RbKHgSb in #187 / LDA (remark: doubtful: it includes the strain energy of another functional's geometry) / formation energy -0.28 eV per atom
SbOCl3 in C2/m / r2SCAN+D3(BJ) / density 3.558 g/cm³ / mean distance to the nearest neighbour 2.205 Å / lattice constant a 12.56 Å / lattice constant b 3.783 Å / lattice constant c 10.93 Å / β of the conventional cell 118.7 °
CaFeAuSi$_{2}$ in #119 / PET-OMat-S (machine-learned potential) (remark: not the ground state; without LO-TO splitting) / highest zone-center phonon 388 cm⁻¹
MoPt in Pmma, -1% uniaxial strain along [100] / HSE06 / density of states within about 0.2 eV of the Fermi level 0.394 states/eV per atom / mean Fermi velocity 5.833 10⁵ m/s / energy relative to the unstrained cell 2.610 meV/atom / uniaxial stress, positive in tension -5.729 GPa
Mn3Cu in Pmmn / PBEsol (remark: doubtful) / lattice constant a 3.990 Å / lattice constant b 4.964 Å / lattice constant c 4.316 Å / density 8.871 g/cm³ / mean distance to the nearest neighbour 2.445 Å / shortest distance from Mn to its first shell of neighbours 2.439 Å
TaIr$_{2}$Co in #40 / PBEsol+DMFT / computed band gap 0.00 eV
Ag$_{2}$CdSiTe$_{4}$ in #82 / PBEsol / formation energy -0.12 eV per atom
Rh$_{3}$Au in #65 / PET-OMAD-S (machine-learned potential) / lowest optical phonon at the zone centre (negative if imaginary) 89.29 cm⁻¹
Y$_{3}$Ni$_{3}$Sn in #63 / PBEsol / density of states within about 0.4 eV of the Fermi level 0.811 states/eV per atom / shear modulus (Hill average) 29.33 GPa / Young's modulus (Hill average) 79.70 GPa / Poisson's ratio (Hill average) 0.359 / longitudinal speed of sound in a polycrystal 4.401 km/s / transverse speed of sound in a polycrystal 2.066 km/s
CdS in P3m1 / HSE06 / formation energy -0.75 eV per atom; vs expt.: CdS (hexagonal, P63mc): formation enthalpy = -161.9 kJ/mol
Zr$_{5}$Ru$_{4}$In in #123, ε_[100] = -1.2%, uniaxial / r2SCAN / lattice constant c 17.49 Å / density 8.895 g/cm³ / mean distance to the nearest neighbour 2.840 Å / shortest distance from Zr to its first shell of neighbours 2.798 Å / longest distance from Zr to its first shell of neighbours 3.280 Å / mean transverse strain 0.368 %
Hf$_{10}$Ga$_{6}$N in #162 / PET-MAD-S 1.6 (machine-learned potential) / formation energy -0.74 eV per atom
CBr$_{2}$OS in #14 / r2SCAN+D3(BJ) (remark: doubtful) / electron effective mass 2.57 electron masses
Fe$_{4}$InGaN$_{2}$ in #187 / BEEF-vdW / computed band gap 0.00 eV
CrReO$_{6}$ in #123 / WC / computed band gap 0.00 eV
Cu$_{2}$ZrTe$_{3}$ in #11 / rVV10 / volume 26.5 Å³ per atom